GGA-PBEsol run on Y2Hf2Rh3 (R-3m) finished: E_f = -0.75 eV per atom
PET-OMat-S (machine-learned potential) run on GeSi6C7 (Imm2) finished: E_f = -0.17 eV per atom
PET-OMat-S (machine-learned potential) run on IrTeBr (P3m1) (remark: doubtful: it includes the strain energy of another functional's geometry) finished: E_f = -0.30 eV per atom
MACE-MPA-0 (machine-learned potential) run on Ti3NbC3 (Cmcm) finished: E_f = -0.76 eV per atom
HSE run on CsKLaBiTe4 (P2/m) finished: E_f = -1.17 eV per atom
HSE run on W3Te4 (P6_3/m) finished: E_f = 0.25 eV per atom
r²SCAN run on BaAg2Ga3 (P6/mmm) finished: E_f = -0.28 eV per atom
PET-OMat-S (machine-learned potential) run on Y3Mn3Zn2N2 (R-3m) finished: E_f = -0.38 eV per atom